Compound & Symmetry & Method & Result \\
\hline
MgO$_{6}$ThU & P$\bar{3}$1c, trigonal & DFT (r2SCAN) & number of electrons in occupied 6d states per Th atom 1.3; occupied Th 6d band center relative to the valence band maximum -2.88 eV; number of electrons in occupied 5f states per Th atom 0.6; occupied Th 5f band center relative to the valence band maximum -1.78 eV; number of electrons in occupied 6d states per U atom 1.7; occupied U 6d band center relative to the valence band maximum -3.40 eV \\
Bi$_{2}$K$_{2}$SrZn & Pmc2$_{1}$, orthorhombic & r2SCAN+rVV10 & number of electrons in occupied 6p states per Bi atom 4.7; barycentre of the filled part of the Bi 6p band referenced to the Fermi energy -1.60 eV \\
Pd5In2Bi & I4/mmm & DFT (r2SCAN) & number of electrons in occupied 4d states per Pd atom 9.4; barycentre of the filled part of the Pd 4d band referenced to the Fermi energy -2.83 eV; number of electrons in occupied 5s states per In atom 1.0; barycentre of the filled part of the In 5s band referenced to the Fermi energy -6.61 eV; number of electrons in occupied 5p states per In atom 2.0; barycentre of the filled part of the In 5p band referenced to the Fermi energy -3.80 eV \\
Au$_{3}$Ba$_{3}$Sr$_{2}$ & Cm, monoclinic & DFT (r2SCAN) & number of electrons in occupied 5p states per Ba atom 6.0; barycentre of the filled part of the Ba 5p band referenced to the Fermi energy -14.56 eV; number of electrons in occupied 5d states per Au atom 9.9; barycentre of the filled part of the Au 5d band referenced to the Fermi energy -4.85 eV \\
NaFeF$_{3}$ (sodium iron trifluoride) & Pnma, orthorhombic & r2SCAN+U & number of electrons in occupied 3d states per Fe atom 6.1; occupied Fe 3d band center relative to the valence band maximum -3.29 eV; number of electrons in occupied 2p states per F atom 5.8; occupied F 2p band center relative to the valence band maximum -5.18 eV \\
B$_{4}$FeLi$_{4}$Mn$_{3}$O$_{12}$ & P1, triclinic & r2SCAN+U & number of electrons in occupied 3d states per Mn atom 5.2; occupied Mn 3d band center relative to the valence band maximum -2.58 eV; number of electrons in occupied 3d states per Fe atom 6.2; occupied Fe 3d band center relative to the valence band maximum -3.23 eV; number of electrons in occupied 2p states per B atom 1.0; occupied B 2p band center relative to the valence band maximum -5.91 eV \\
AmBi$_{3}$S$_{6}$ & P2$_{1}$/m, monoclinic & r2SCAN+rVV10 & number of electrons in occupied 3p states per S atom 4.6; barycentre of the filled part of the S 3p band referenced to the Fermi energy -2.51 eV \\
B$_{2}$GaNi$_{8}$ & C2/m, monoclinic & DFT (r2SCAN) & number of electrons in occupied 3d states per Ni atom 8.8; barycentre of the filled part of the Ni 3d band referenced to the Fermi energy -1.98 eV; number of electrons in occupied 4s states per Ga atom 1.3; barycentre of the filled part of the Ga 4s band referenced to the Fermi energy -7.65 eV; number of electrons in occupied 4p states per Ga atom 2.6; barycentre of the filled part of the Ga 4p band referenced to the Fermi energy -3.99 eV \\
C$_{3}$S$_{3}$Ti$_{4}$W$_{2}$ & C2/c, monoclinic & DFT (r2SCAN) & number of electrons in occupied 3d states per Ti atom 2.9; barycentre of the filled part of the Ti 3d band referenced to the Fermi energy -3.48 eV; number of electrons in occupied 5d states per W atom 4.8; barycentre of the filled part of the W 5d band referenced to the Fermi energy -4.40 eV; number of electrons in occupied 2p states per C atom 3.4; barycentre of the filled part of the C 2p band referenced to the Fermi energy -4.80 eV \\
BaSb2B4O12 & C2/c & DFT (r2SCAN) & number of electrons in occupied 2p states per B atom 1.1; occupied B 2p band center relative to the valence band maximum -4.55 eV; number of electrons in occupied 2p states per O atom 5.0; occupied O 2p band center relative to the valence band maximum -2.63 eV \\
SeIBr & Cm & r2SCAN+rVV10 & number of electrons in occupied 4p states per Se atom 3.9; number of electrons in occupied 5p states per I atom 4.9; occupied I 5p band center relative to the valence band maximum -2.11 eV; number of electrons in occupied 4p states per Br atom 5.2; occupied Br 4p band center relative to the valence band maximum -2.36 eV \\
AsLuPd$_{5}$ & P4/mmm, tetragonal & DFT (r2SCAN) & number of electrons in occupied 5d states per Lu atom 2.0; barycentre of the filled part of the Lu 5d band referenced to the Fermi energy -3.24 eV; number of electrons in occupied 4f states per Lu atom 14; barycentre of the filled part of the Lu 4f band referenced to the Fermi energy -4.59 eV; number of electrons in occupied 4d states per Pd atom 9.2; barycentre of the filled part of the Pd 4d band referenced to the Fermi energy -3.30 eV \\
Y3MgC3 & Pmma & r2SCAN+rVV10 & number of electrons in occupied 4d states per Y atom 2.0; barycentre of the filled part of the Y 4d band referenced to the Fermi energy -2.46 eV; number of electrons in occupied 2p states per C atom 3.2; barycentre of the filled part of the C 2p band referenced to the Fermi energy -3.54 eV \\
RaLaCl4 & C2/c & r2SCAN+rVV10 & number of electrons in occupied 5d states per La atom 1.7; barycentre of the filled part of the La 5d band referenced to the Fermi energy -4.29 eV; number of electrons in occupied 4f states per La atom 0.2; barycentre of the filled part of the La 4f band referenced to the Fermi energy -3.30 eV; number of electrons in occupied 3p states per Cl atom 5.6; barycentre of the filled part of the Cl 3p band referenced to the Fermi energy -6.63 eV \\
GdKSiTe$_{4}$ & P2$_{1}$, monoclinic & r2SCAN+rVV10 & number of electrons in occupied 3p states per K atom 6.0; occupied K 3p band center relative to the valence band maximum -13.97 eV; number of electrons in occupied 5d states per Gd atom 1.8; number of electrons in occupied 4f states per Gd atom 7.1; occupied Gd 4f band center relative to the valence band maximum -5.24 eV; number of electrons in occupied 3p states per Si atom 2.5 \\
Ti2ZnSb3 & P-4m2 & DFT (r2SCAN) & number of electrons in occupied 3d states per Ti atom 3.0; barycentre of the filled part of the Ti 3d band referenced to the Fermi energy -1.49 eV; number of electrons in occupied 3d states per Zn atom 10; barycentre of the filled part of the Zn 3d band referenced to the Fermi energy -7.57 eV; number of electrons in occupied 5s states per Sb atom 1.7; barycentre of the filled part of the Sb 5s band referenced to the Fermi energy -9.44 eV \\
La$_{4}$NO$_{3}$ & Cmmm, orthorhombic & DFT (r2SCAN) & number of electrons in occupied 2p states per N atom 3.9; barycentre of the filled part of the N 2p band referenced to the Fermi energy -3.09 eV \\
C$_{24}$H$_{32}$CdN$_{4}$O$_{14}$S$_{2}$ & P$\bar{1}$, triclinic & r2SCAN+rVV10 & number of electrons in occupied 2p states per C atom 2.8; occupied C 2p band center relative to the valence band maximum -4.73 eV; number of electrons in occupied 2p states per O atom 4.9; occupied O 2p band center relative to the valence band maximum -3.42 eV; number of electrons in occupied 3p states per S atom 1.5; occupied S 3p band center relative to the valence band maximum -6.84 eV \\
hexagonal calcium hydride & - & DFT (r2SCAN) & number of electrons in occupied 1s states per H atom 1.6; occupied H 1s band center relative to the valence band maximum -3.71 eV \\
AlAu$_{12}$In$_{3}$ & P4/mmm, tetragonal & DFT (r2SCAN) & number of electrons in occupied 5d states per Au atom 9.7; barycentre of the filled part of the Au 5d band referenced to the Fermi energy -4.82 eV; number of electrons in occupied 5s states per In atom 1.3; barycentre of the filled part of the In 5s band referenced to the Fermi energy -6.24 eV; number of electrons in occupied 5p states per In atom 2.4; barycentre of the filled part of the In 5p band referenced to the Fermi energy -4.28 eV \\
Ba2Cu3GaSn4 & P-4m2 & DFT (r2SCAN) & number of electrons in occupied 4p states per Ga atom 2.3; barycentre of the filled part of the Ga 4p band referenced to the Fermi energy -3.64 eV; number of electrons in occupied 5s states per Sn atom 1.5; barycentre of the filled part of the Sn 5s band referenced to the Fermi energy -7.23 eV; number of electrons in occupied 5p states per Sn atom 3.2; barycentre of the filled part of the Sn 5p band referenced to the Fermi energy -2.52 eV \\
CuGdIr & Imma, orthorhombic & DFT (r2SCAN) & number of electrons in occupied 3d states per Cu atom 9.7; barycentre of the filled part of the Cu 3d band referenced to the Fermi energy -3.22 eV \\
Au$_{3}$PtSr$_{2}$ & Pmm2, orthorhombic & DFT (r2SCAN) & number of electrons in occupied 5d states per Pt atom 9.4; barycentre of the filled part of the Pt 5d band referenced to the Fermi energy -2.35 eV; number of electrons in occupied 5d states per Au atom 9.8; barycentre of the filled part of the Au 5d band referenced to the Fermi energy -4.41 eV \\
BiEuFO$_{2}$ & P2$_{1}$/m, monoclinic & DFT (r2SCAN) & number of electrons in occupied 5d states per Eu atom 0.8; barycentre of the filled part of the Eu 5d band referenced to the Fermi energy -5.65 eV; number of electrons in occupied 4f states per Eu atom 6.6; barycentre of the filled part of the Eu 4f band referenced to the Fermi energy -0.55 eV; number of electrons in occupied 6s states per Bi atom 1.7; barycentre of the filled part of the Bi 6s band referenced to the Fermi energy -11.01 eV \\